Computed values

InTe (space group Fm$\bar{3}$m), biaxially strained by -3% in the (111) plane
functional: CHGNet 0.3.0 (machine-learned potential)
strain energy: 1.010 meV per atom
average in-plane stress (tensile positive): -0.244 GPa

B$_6$P (space group R$\bar{3}$m), biaxially strained by +1.2% in the (0001) plane
functional: PET-OMat-S (machine-learned potential)
strain energy: 4.061 meV per atom
average in-plane stress (tensile positive): 6.051 GPa

PtK$_2$Br$_4$ (space group P4/mmm), biaxially strained by -2% in the (001) plane
functional: PET-MAD-S 1.6 (machine-learned potential)
strain energy: 3.292 meV per atom
average in-plane stress (tensile positive): -0.807 GPa

NaYSe2 (space group R-3m), -2.4% biaxial strain in the (0001) plane, other dimensions held
functional: PET-OMAD-S (machine-learned potential)
strain energy: 10.27 meV per atom
average in-plane stress (tensile positive): -2.880 GPa